Al$_{2}$Ga$_{3}$BP$_{6}$ (space group No. 25) by PBEsol+D3 → mean electron mass 0.36 electron masses